formula & space group & system & functional & result \\
\hline
Ge1 In4 S3 & I4/mmm & (100) facet, top layer Ge1 In4 S3, then Ge1 In4 S3 & DFT-r2SCAN & mean in-plane tensile surface stress 1.3 N/m \\
P3 Pr1 Si1 & Pna2$_1$ & (010) facet, top layer P, then Si$_2$P & DFT-r2SCAN & out-of-plane displacement of outer phosphorus atoms (positive away from the slab centre) 0.16 Å \\